With SCAN+rVV10, we obtain for Li<sub>6</sub>FeCl<sub>8</sub> (space group Fm-3m) a degree of spin polarisation around E<sub>F</sub> of -100 % and a largest local spin magnetic moment μ<sub>spin</sub> of 3.600 μB.

Calculations on the (110) surface of MnPd2In (space group Fm-3m) (6.7 Å film) with DFT-PBEsol (remark: doubtful) yield a degree of spin polarisation around E<sub>F</sub> of -26.44 %.

Calculations on BaMn2PAs (space group I4mm) with DFT-r2SCAN yield a degree of spin polarisation around E<sub>F</sub> of 6.10 % and a largest local spin magnetic moment μ<sub>spin</sub> of 2.957 μB.

Calculations on a (110)-oriented surface of Hf<sub>5</sub>MnRh<sub>4</sub> (space group P4/mmm) (d<sub>slab</sub> = 9.0 Å) with DFT-HSE06 yield a degree of spin polarisation around E<sub>F</sub> of -0.43 % and a largest local spin magnetic moment μ<sub>spin</sub> of 3.917 μB.

Calculations on a neutral Ba vacancy (site 1 of 2) in Ba<sub>3</sub>ScTi<sub>2</sub>O<sub>9</sub> (space group P-3m1) (30-atom supercell) with r²SCAN+D3(BJ)-ATM (remark: doubtful) yield a degree of spin polarisation around E<sub>F</sub> of -52.78 % and a total magnetic moment per cell of 3.999 μB.

Calculations on LiSr4Fe3O12 (space group Im-3m) with DFT-PBEsol (remark: doubtful) yield a degree of spin polarisation around E<sub>F</sub> of 13.28 %.

With DFT-r2SCAN, we obtain for the (100) surface of Mn2ZrGe2 (space group I4/mmm) (5.6 Å film) a degree of spin polarisation around E<sub>F</sub> of -16.32 % and a largest local spin magnetic moment μ<sub>spin</sub> of 3.986 μB.

With r²SCAN+D3(BJ), we obtain for Ir substituting for Al in CuAl2O4 (space group Fd-3m) (25% Ir) a degree of spin polarisation around E<sub>F</sub> of -79.33 %, a total magnetic moment per cell of 2 μB and a largest local spin magnetic moment μ<sub>spin</sub> of 0.520 μB.

With r²SCAN+rVV10, we obtain for vanadium-site Mn in B2 VRu (space group Pm-3m) (1 out of 16) a degree of spin polarisation around E<sub>F</sub> of 54.51 % and a largest local spin magnetic moment μ<sub>spin</sub> of 3.857 μB.

Calculations on Br substituting for S (site 2 of 8) in MoVSn2S8 (space group P3m1) (1 in 32) with DFT (LDA) (remark: doubtful: the average over energy may be far from the value at the Fermi level itself, and can even change the other way) yield a degree of spin polarisation around E<sub>F</sub> of -10.47 %.

Calculations on a film with its surfaces parallel to the (111) planes of CmPd<sub>3</sub> (roughly 7 Å in thickness, lead in place of the outermost curium) with HISS yield a degree of spin polarisation around E<sub>F</sub> of 6.55 % and a largest local spin magnetic moment μ<sub>spin</sub> of 6.786 μB.

With DFT-HSE06, we obtain for a film with its surfaces parallel to the (110) planes of MgPd<sub>2</sub>Cu (ca. 11 Å thick, outermost copper exchanged for manganese) (remark: doubtful) a degree of spin polarisation around E<sub>F</sub> of -10.20 %.

Calculations on P-site B (site 1 of 3) in Zr<sub>2</sub>Co<sub>12</sub>P<sub>7</sub> (space group P-6) (1 out of 14) with DFT-PBEsol (remark: doubtful: the average over energy may be far from the value at the Fermi level itself, and can even change the other way) yield a degree of spin polarisation around E<sub>F</sub> of -21.59 %.

Calculations on a neutral O vacancy in CaCoTeO6 (space group P312) (27-atom cell) with DFT-r2SCAN yield a degree of spin polarisation around E<sub>F</sub> of -67.73 % and a total magnetic moment per cell of 3 μB.

Calculations on Mg-site Ta in MgV<sub>2</sub>O<sub>4</sub> (space group I4<sub>1</sub>/amd) (1 out of 4) with DFT-HSE06 (remark: not the ground state) yield a degree of spin polarisation around E<sub>F</sub> of 99.58 %, a total magnetic moment per cell of 19 μB and a largest local spin magnetic moment μ<sub>spin</sub> of 1.991 μB.

With HSEsol, we obtain for a (110)-oriented surface of Fe<sub>3</sub>PtNi<sub>2</sub> (space group P4/mmm) (d<sub>slab</sub> = 3.6 Å) (remark: doubtful) a degree of spin polarisation around E<sub>F</sub> of -19.23 %.